First-principles data

With DFT-LDA, we obtain for GeN4SiZn2 (space group P21) (-0.5% biaxial strain in the (001) plane) a cell volume per atom of 10.5 Å³/atom.